Simulation summary

ωB97X-D3(BJ) run on reactant complex (RC) for the abstraction RhH(CO)4(g) + Br(g) → Rh(CO)4(g) + HBr(g), spin-1/2 state finished: Rh-H distance (bond that the reaction breaks) = 1.56 Å, Rh-H Mayer bond order (bond that the reaction breaks) = 0.84, Br-H distance (bond that the reaction forms) = 3.11 Å, Br-H Mayer bond order (bond that the reaction forms) = 0.00
LAK on r2SCAN geometries run on amorphous In-Ga oxide (In:Ga = 1:1), O atom (bonded to 2 In and 1 Ga; 2.83 Å from the defect) at an O vacancy holding one H (charge -1; as H on metal; the missing O was bonded to 1 In and 2 Ga; nearest metals Ga at 1.7 Å, In at 2.0 Å, Ga at 3.0 Å, Ga at 3.5 Å and Ga at 3.5 Å) (remark: such values missed their lab check; a learned potential made the glass; it may ionize in a larger cell; metals trap two of the electrons, and in HSE06 such forms are almost never as stable as charge +1; includes a lasting rearrangement of the glass) finished: quadrupole coupling C_Q of ¹⁷O = 5.42 MHz
LAK with a full core hole on r2SCAN geometries run on amorphous indium zinc oxide with an atomic In:Zn ratio of 2:1, O atom (neighbours Zn at 1.93 Å (which has 4 O), Zn at 2.02 Å (4 O), Zn at 2.06 Å (4 O), In at 2.14 Å (5 O)), undefected host, quenched structure no. 8, broadening width 1 eV, energies corrected to reproduce the experimental peak in ZnO (remark: not checked against measurements; a learned potential made the glass) finished: peak cross-section of the O K-edge absorption (1st of 2 peaks) = 1.27 Mb, peak cross-section of the O K-edge absorption (2nd of 2 peaks) = 0.41 Mb
HSE run on hafnon (HfSiO4), copper incorporated on the hafnium sublattice, M_tot = 3 μ_B at q = 0, M_tot = 2 μ_B at q = -1 (remark: the same atoms are lower as another defect; the spin is unsure; such energies were too low in their lab check) finished: vertical emission energy if radiative (electron capture at charge 0) = 5.07 eV, vertical photoionization energy (electron release from charge -1) = 7.15 eV, vertical emission energy if radiative (hole capture at charge -1) = 0.09 eV, vertical photoionization energy (hole release from charge 0) = 2.18 eV
ωB97X-D3(BJ) run on product complex of the gas-phase abstraction Ni(tmeda)Cl2 + F → Ni(CH3N(CH2)CH2CH2N(CH3)CH3)Cl2 + HF, doublet; tmeda: tetramethylethylenediamine (remark: spin-contaminated) finished: entropy at 298 K and 1 bar relative to the separated reactants = -115.3 J/(mol K), total Hirshfeld charge on the first reactant's atoms = 0.25 e, net spin population on the first reactant's atoms = 1.00
r²SCAN run on BN [F-43m], C on N's site next to Si on B's site, charge 0, atom: B with 1 C at 1.55 Å and 3 N at 1.56 to 1.59 Å, 1.5 Å from the defect finished: Bader charge of B (ground state) = 2.12 e, change in the Bader charge of B (from the perfect crystal) = -0.07 e
HSE06-D3//r2SCAN+rVV10 run on Hf(NMe2)4 adsorbed on AlN(10-10), with one F on each top Al and one H on each top N, molecularly adsorbed at 1.08 per nm² (remark: not checked against measurements) finished: adsorption energy (negative if bound) = -1.05 eV
harmonic transition-state theory on r2SCAN+rVV10//rev-vdW-DF2 run on the reaction Cu(CH3CH(CH2)CH3)* + H* → Cu* + CH3CH(CH3)CH3* on Al/Cu-terminated η2-CuAl(001) (axes b < c < a) (remark: the same calculation in rev-vdW-DF2 missed its lab check on barriers; a lower minimum lies just before the saddle) finished: log10 of the forward rate constant in s⁻¹ (200 °C, per site at unit coverages) = 1.3, log10 of the forward rate constant in s⁻¹ (300 °C, per site at unit coverages) = 3.4, log10 of the forward rate constant in s⁻¹ (400 °C, per site at unit coverages) = 4.9
PBEsol on HSE06 geometries run on alpha-Al2O3 [R-3c], Mn on Al's site, charge -1, spin 5/2, about C3 symmetry, nucleus: Al with 6 O at 1.83 to 2.02 Å, 2.82 Å from the atom with the most spin, mean of 3 alike finished: quadrupole coupling eQVzz/h of ²⁷Al = 1.86 MHz, net spin on the atom (in its Voronoi cell) = 0.002 electrons
LAK on r2SCAN geometries run on amorphous indium gallium zinc oxide with an atomic ratio of In:Ga:Zn = 3:2:1, O atom (bonded to 3 In at 2.07 to 2.15 Å), non-defective cell, melt-quench realization 3 (remark: such values missed their lab check; a learned potential made the glass) finished: quadrupole coupling C_Q of ¹⁷O = 3.79 MHz
rev-vdW-DF2 run on bond scission of adsorbed CH3C(CH2)OH that gives CH3C(CH)OH* and H* on iridium (100) (remark: this method missed its lab check) finished: activation barrier from the adsorbed reactant = 0.32 eV, energy of the transition state relative to the gas-phase reactant = -1.51 eV
HSE06 ΔSCF run on amorphous HfO2 on amorphous In3GaZn2O8, O atom (bonded to 1 Zn at 1.95 Å and 2 Hf at 2.09 to 2.16 Å; 3.1 Å from the defect's centre; 0.2 Å into the amorphous HfO2 from the interface) at interstitial O (charge -2; 0.8 Å into the amorphous In3GaZn2O8 from the interface) in a stack (remark: atoms' shifts narrowly missed their lab check; one small model of the interface; includes a wider rearrangement of the stack) finished: core-level O 1s binding-energy shift (relative to the same atom without the defect) = -0.26 eV
PBE0-D3(BJ)/SMD//B3LYP-D4 run on aqueous etch step in which water breaks the Si-O bond of the Zr-silicate cluster Si(OH)3-OZr(OH)3 with the aid of H3PO4, associative attack at 1 molar etchant, with 3 more water molecules included explicitly (remark: this method missed its lab check; the metal has fewer neighbors than in many solids, so may react far more easily than its film; the metal may hold too few waters; forms with a further bridge, which can be much lower, were left out) finished: log10 of the Eyring rate per bond in s⁻¹ (25 °C, 1 mol/L of etchant) = -1.5
r²SCAN run on bromellite (BeO), magnesium incorporated on the beryllium sublattice paired with a beryllium-site vacancy, in the lowest-energy configuration along its migration path (remark: a rival form or path lies close; not checked against measurements) finished: relaxation volume (charge -2, Fermi level at the valence band top) = 13.7 Å³, relaxation volume (charge -2, Fermi level at the conduction band bottom) = -2.1 Å³
ωB97M-V/C-PCM//B3LYP-D4 run on the aqueous cleavage of the B-O bond of B(OH)2-OSi(OH)3 (a cluster model of borosilicate glass) by HF, 4 further explicit waters, etchant at 1 mol/L, associative path (remark: this method missed its lab check) finished: Gibbs energy barrier at 25 °C (largest rise from the reactants or any minimum reached first) = 56.7 kJ/mol, log10 of the Eyring rate per bond in s⁻¹ (25 °C, 1 mol/L of etchant) = 2.9
LAK on r2SCAN geometries run on amorphous indium gallium zinc oxide with an atomic ratio of In:Ga:Zn = 5:1:6, In atom (bonded to 4 O at 2.03 to 2.10 Å), non-defective cell, melt-quench realization 5 (remark: such values missed their lab check, which had only other elements; a learned potential made the glass) finished: quadrupole coupling C_Q of ¹¹⁵In = -178 MHz
LAK on r2SCAN geometries run on InGaZnO4 quenched into the amorphous state at 3 K ps⁻¹, Ga atom (bonded to 4 O; 3.98 Å from the defect) at interstitial H (charge -1; as a hydroxyl; nearest metals Zn at 2.5 Å, In at 2.6 Å, In at 2.7 Å, In at 2.7 Å and In at 2.7 Å) (remark: such values missed their lab check; a learned potential made the glass; metals trap two of the electrons, and in HSE06 such forms are almost never as stable as charge +1; includes a lasting rearrangement of the glass) finished: quadrupole coupling C_Q of ⁷¹Ga = 8.7 MHz
r²SCAN run on cubic NiSi2 [Fm-3m, no. 225], Na solute, chemical potentials bounded by the elemental phases or spontaneous vacancy formation, competing compounds not considered (remark: this method missed its lab check) finished: equilibrium activation energy of diffusion by Si vacancies, from its most stable site (Ni-rich) = 1.42 eV, equilibrium activation energy of diffusion by Si vacancies, from its most stable site (Si-rich) = 1.59 eV
r²SCAN run on amorphous indium zinc oxide with an atomic In:Zn ratio of 1:2, O atom (bonded to 1 In and 3 Zn; 3.86 Å from the defect) at interstitial H (charge -1; as a hydroxyl; nearest metals Zn at 2.2 Å, Zn at 2.2 Å, Zn at 2.6 Å, In at 2.7 Å and In at 2.9 Å) (remark: such values missed their lab check; a learned potential made the glass; it may ionize in a larger cell; metals trap two of the electrons, and in HSE06 such forms are almost never as stable as charge +1) finished: quadrupole coupling C_Q of ¹⁷O = -1.28 MHz, field-gradient asymmetry η = 0.41
ωB97X-D3(BJ) run on reactant adduct of the vapor-phase abstraction step InCl3 + GeH3 → InCl2 + GeH3Cl, spin-1/2 state finished: entropy at 298 K and 1 bar relative to the separated reactants = -125.6 J/(mol K), In-Ge distance (additional bond between the two reactants) = 2.82 Å, In-Ge Mayer bond order (additional bond between the two reactants) = 0.42, total Hirshfeld charge on the first reactant's atoms = -0.24 e, net spin population on the first reactant's atoms = 0.38
ωB97M(2) with measured sublimation enthalpies and rev-vdW-DF2's formation energy of the solid run on the reaction 3 MoI4(g) + 2 SiH3N(CH3)2(g) → Mo3Si(s) + SiI4(g) + 2 CH3NCH2(g) + 8 HI(g) (remark: the same calculation in ωB97M-V missed its lab check) finished: reaction enthalpy at 298 K = -0.08 eV
r2SCAN+rVV10//rev-vdW-DF2 run on the reaction Ti(N(CH3)2)Cl2* → TiCl2* + N(CH3)2* on Si-terminated C49-TiSi2(021) (axes a < c < b) (remark: this method puts whole depositions too far uphill) finished: reaction energy (each species adsorbed separately) = -0.47 eV
RPBE//rev-vdW-DF2 run on MoO2Cl2* → MoO2Cl* + Cl* step on Si-terminated t-MoSi2(112) at a N(CH3)2 precoverage of 4.0 nm⁻², in-plane cell area 1.24 nm² (remark: the saddle has no imaginary mode on a rigid slab; the surface itself rearranges; any barrier to entering the layer is left out) finished: energy of the transition state relative to the gas-phase reactant = 0.08 eV
r²SCAN run on amorphous indium gallium zinc oxide with an atomic ratio of In:Ga:Zn = 2:1:3, O atom (bonded to 2 In, 1 Ga and 1 Zn; to 2 In, 1 Ga and 2 Zn without the defect; 3.39 Å from the defect) at interstitial H (charge -1; as a hydroxyl; nearest metals Zn at 2.4 Å, Zn at 2.5 Å, Ga at 2.5 Å, In at 2.8 Å and Ga at 3.0 Å) (remark: such values missed their lab check; a learned potential made the glass; metals trap two of the electrons, and in HSE06 such forms are almost never as stable as charge +1; includes a lasting rearrangement of the glass) finished: quadrupole coupling C_Q of ¹⁷O = -0.62 MHz, field-gradient asymmetry η = 0.81
r²SCAN run on amorphous indium gallium zinc oxide with an atomic ratio of In:Ga:Zn = 4:1:1, In atom (bonded to 6 O; 2.59 Å from the defect) at two interstitial H from a split H2 (charge 0; as one H on metal and a hydroxyl; the metals nearest to either H are In at 1.8 Å, In at 2.6 Å, In at 2.6 Å, In at 2.6 Å and In at 2.7 Å) (remark: not checked against measurements; a learned potential made the glass; with the core hole its sign may differ) finished: initial-state In 1s binding-energy shift (relative to its element's mean in the defect-free film) = 0.03 eV, initial-state In 1s binding-energy shift (relative to the same atom without the defect) = 0.19 eV
r2SCAN-D4//ωB97X-D3(BJ) run on gas-phase proton-transfer reaction Pt(CH2CHCH2)2 + HI → Pt(CH2CHCH2)I + CH3CHCH2 (remark: the same calculation in ωB97M-V missed its lab check on transition metals' reaction enthalpies) finished: reaction enthalpy at 298 K = -53.1 kJ/mol
GGA-PBEsol run on Ti diffusion along the Σ3(112)[1-10] symmetric tilt GB in fcc Rh (remark: the same calculation in r2SCAN missed its lab check) finished: migration barrier of the pair of substitutional Ti and a vacancy on Rh sites (along [1-10]) = 1.21 eV, migration barrier of the pair of substitutional Ti and a vacancy on Rh sites (along [11-1]) = 1.23 eV, migration barrier of the Ti interstitial or interstitialcy (along [1-10]) = 0.60 eV, migration barrier of the Ti interstitial or interstitialcy (along [11-1]) = 1.05 eV
DFT-LDA run on Be-doped rock-salt MgO (1 Be replacing Mg in 16 formula units), monoclinic Cm film, (001) epitaxy, isotropic in-plane strain +2%, pseudocubic b ≥ a (remark: the same calculation in r2SCAN+rVV10 missed its lab check; r2SCAN+rVV10 missed a lab check of how strain shifts anatase's soft mode) finished: soft-mode frequency along c = 482 cm-1, soft-mode share of the ionic permittivity along c = 0.27
B3LYP-D4/C-PCM run on first intermediate in the aqueous cleavage of the Sn-O bond of SnF3-OSi(OH)3 (a cluster model of a silicate of Sn) by HF, 3 further explicit waters, etchant at 1 mol/L, a path on which the metal first binds the new group; at this point: with the bond whole and a new group other than water on the metal finished: Sn-O distance (bond to the leaving group) = 2.008 Å
r²SCAN run on Ga vacancy with added 3 H near the interface of Si3N4 on the polar faces of Al0.25Ga0.75N, in the Al0.25Ga0.75N layer, 3.2 Å from its metal-polar (0001) boundary with Si3N4 (interface 1) (remark: one site in one model; shallow levels aren't counted) finished: stable charge across the gap of Al0.25Ga0.75N = 0.00 e
PBEsol on HSE06 geometries run on diamond cubic Si [Fd-3m], In on Si's site next to S on Si's site, charge 0, spin 1/2, about C3v symmetry, nucleus: Si with 4 Si at 2.35 to 2.36 Å, 3.86 Å from the atom with the most spin, mean of 3 alike (remark: probably depends on the cell's size; the isotropic part lacks core polarization) finished: isotropic ²⁹Si hyperfine coupling a = -10.7 MHz, axial ²⁹Si hyperfine coupling b (A∥ = a + 2b) = -0.58 MHz
HSE run on tetragonal SrTiO3 [I4/mcm, no. 140], aluminum incorporated on the titanium sublattice paired with fluorine incorporated on the oxygen sublattice, charge +1, spin 1/2, on the O site with 4 Sr and 2 Ti at a mean 2.49 Å, about C1 symmetry, nucleus: O with 1 Al at 1.87 Å, 1 Ti at 2.18 Å and 3 Sr at 2.72 to 2.82 Å, with the most spin, mean of 2 alike (remark: some of the distortion may be the host's own) finished: isotropic ¹⁷O hyperfine coupling a = -43.3 MHz, axial ¹⁷O hyperfine coupling b (A∥ = a + 2b) = -72.8 MHz, quadrupole coupling eQVzz/h of ¹⁷O = -7.97 MHz, field-gradient asymmetry η = 0.40, net spin on the atom (in its Voronoi cell) = 0.462 electrons, net s spin on the atom (in its PAW sphere) = 0.009 electrons